| Crystal | Space group | Case | Theory | Remark | Result |
|---|---|---|---|---|---|
| orthorhombic lanthanum bismuth arsenide (La3BiAs2) | #71 | - | GGA-PBEsol | - | N(E) within ~0.2 eV of E_F 0.162 states/eV per atom; Hill-averaged shear modulus G_H 35.81 GPa; isotropic Young's modulus in the Voigt–Reuss–Hill (VRH) scheme 90.44 GPa; Poisson's ratio from the Hill-averaged bulk and shear moduli 0.263; speed of sound (longitudinal, polycrystalline) 3.988 km/s; aggregate shear-wave velocity V_S 2.262 km/s |
| orthorhombic titanium sulfide (Ti3S) | #63 | - | r2SCAN meta-GGA | - | N(E) within ~0.2 eV of E_F 0.679 states/eV per atom |
| rhombohedral intermetallic Ca2CoPt3 | #166 | - | r²SCAN+SOC | not the ground state | N(E) within ~0.2 eV of E_F 0.509 states/eV per atom; maximum site-projected spin moment 1.911 μ_B; largest absolute orbital contribution to an atom's magnetic moment 0.089 μ_B |
| tetragonal barium silver oxide (Ba2AgO4) | #139 | - | HSE06 hybrid DFT | - | N(E) within ~0.2 eV of E_F 0.065 states/eV per atom; Hill-averaged shear modulus G_H 50.55 GPa; isotropic Young's modulus in the Voigt–Reuss–Hill (VRH) scheme 129.6 GPa; elastic stiffness coefficient c11 190.9 GPa; elastic stiffness coefficient c12 51.48 GPa; elastic stiffness coefficient c13 56.36 GPa |
| tetragonal ordered Si1.5Ge0.5C | #119 | (100) plane strained biaxially by +3% | GGA-PBEsol | - | N(E) within ~0.2 eV of E_F 0.206 states/eV per atom; intraband plasma frequency ω_p (isotropic average) 4.885 eV; product of resistivity and electron mean free path, averaged over directions 17.69 10⁻¹⁶ Ω m²; mean in-plane stress σ_∥ (positive = tensile) 4.653 GPa |
| tetragonal scandium antimonide (ScSb2) | #140 | - | r2SCAN meta-GGA | - | N(E) within ~0.2 eV of E_F 0.632 states/eV per atom; intraband plasma frequency ω_p (isotropic average) 4.066 eV; Drude ħω_p (ab-plane component) 3.110 eV; intraband plasma energy for polarisation parallel to the c axis 5.501 eV; product of resistivity and electron mean free path, averaged over directions 16.49 10⁻¹⁶ Ω m²; in-plane ρλ product 25.58 10⁻¹⁶ Ω m² |
| hexagonal tin iron germanide (SnFe3Ge2) | #191 | -0.5% axial strain in the [11-20] direction | DFT-LDA | - | N(E) within ~0.2 eV of E_F 1.152 states/eV per atom; spin polarization near the Fermi level -58.79 %; maximum site-projected spin moment 1.276 μ_B |
| tetragonal intermetallic SrSc3Zn2 | #123 | - | GGA-PBEsol | - | N(E) within ~0.2 eV of E_F 1.356 states/eV per atom; intraband plasma frequency ω_p (isotropic average) 2.783 eV; Drude ħω_p (ab-plane component) 3.057 eV; product of resistivity and electron mean free path, averaged over directions 14.83 10⁻¹⁶ Ω m²; in-plane ρλ product 11.98 10⁻¹⁶ Ω m²; ρ_0λ along c 28.33 10⁻¹⁶ Ω m² |
| rhombohedral intermetallic LaNiCuGa | #160 | - | HSE03 | - | N(E) within ~0.2 eV of E_F 0.624 states/eV per atom; mean Fermi velocity ⟨v_F⟩ 4.340 10⁵ m/s; Hill-averaged shear modulus G_H 32.56 GPa; isotropic Young's modulus in the Voigt–Reuss–Hill (VRH) scheme 86.03 GPa; elastic stiffness coefficient c11 147.4 GPa; elastic stiffness coefficient c12 70.25 GPa |
| Ta7Ir | Pm-3 | - | LAK | - | N(E) within ~0.2 eV of E_F 0.753 states/eV per atom |
| tetragonal barium ruthenium arsenide (BaRuAs) | #129 | (001) plane strained biaxially by +2% | GGA-PBEsol | - | N(E) within ~0.2 eV of E_F 0.734 states/eV per atom; strain energy 8.545 meV per atom; mean in-plane stress σ_∥ (positive = tensile) 2.459 GPa |
| Heusler MnRh2Sn | - | - | HSE12 | - | N(E) within ~0.2 eV of E_F 0.228 states/eV per atom; spin polarization near the Fermi level 70.54 %; maximum site-projected spin moment 4.349 μ_B |